First-principles data

Calculations on a surface O atom (bonded to H and Hf, and to Al of the adsorbate; donating an H bond to O; 0.2 Å below the adsorbate-free surface's top heavy atom) beside the adsorbed product of the step O-AlMe2* + H2O → O-AlMe(OH)* + CH4 (earlier: AlMe3 monomer binds at O-H and loses Me as CH4) on a-HfO2 (6.7 OH/nm²) (coverage 0.84 per nm²) with r2SCAN ΔSCF on r2SCAN+rVV10 geometries (remark: its lab check passed, but had no case like this; one small patch, and a learned potential made the glass; the product may have lower forms) yield a core-level O 1s binding energy (from the vacuum level of the adsorbate-free surface, calibrated to one measured line) of 536.27 eV, a core-level O 1s binding-energy shift (relative to the substrate's own line) of 1.92 eV, an initial-state part of the O 1s shift (relative to the substrate's own line) of 0.61 eV and a final-state (screening) part of the O 1s shift (relative to the substrate's own line) of 1.31 eV.
With PBEsol ΔSCF on r2SCAN+rVV10 geometries, we obtain for a surface O atom (bonded to H and Si, and to Hf of the adsorbate; donating an H bond to O; 0.1 Å above the adsorbate-free surface's top heavy atom) beside the adsorbed product of the step O-Hf(NEtMe)3* + O → O-HfO(NEtMe)2* + NEtMe (earlier: Hf(NEtMe)4 binds at O-H and loses NEtMe as HNEtMe) on (101)-oriented α-cristobalite SiO2 with a single-silanol surface concentration of 4.9 × 10¹⁴ cm⁻² (coverage 0.61 per nm²) (remark: its lab check passed, but had no case like this; the product may have lower forms) a core-level O 1s binding energy (from the vacuum level of the adsorbate-free surface, calibrated to one measured line) of 538.43 eV and a core-level O 1s binding-energy shift (relative to the substrate's own line) of 0.49 eV.
With r2SCAN ΔSCF on r2SCAN+rVV10 geometries, we obtain for a surface O atom (bonded to 3 Al; accepting an H bond from N; 2.4 Å below the adsorbate-free surface's top heavy atom) beside reacted NH3 (turned into NH4 (with H from the slab, with no bond to the surface)) on hydroxyl-covered α-Al2O3(0001) bearing 5.1 bridging and 5.1 terminal OH per nm² (coverage 0.73 per nm²) (remark: other products may be lower) a core-level O 1s binding energy (from the vacuum level of the adsorbate-free surface, calibrated to one measured line) of 536.06 eV, a core-level O 1s binding-energy shift (relative to the substrate's own line) of -0.46 eV, an initial-state part of the O 1s shift (relative to the substrate's own line) of -0.70 eV and a final-state (screening) part of the O 1s shift (relative to the substrate's own line) of 0.24 eV.
Calculations on an O atom (bonded to O and 3 Zr of the surface) of adsorbed atomic O on hydroxylated monoclinic ZrO2(-111), with 4.5 bridging OH per nm² (coverage 0.75 per nm²) with PBEsol ΔSCF on r2SCAN+rVV10 geometries (remark: its lab check passed, but had no case like this; a bond of the surface opens; less sure, as electrons probably drifted into a level that the hole pulls down) yield a core-level O 1s binding energy (from the vacuum level of the adsorbate-free surface, calibrated to one measured line) of 537.15 eV and a core-level O 1s binding-energy shift (relative to the substrate's own line) of 2.32 eV.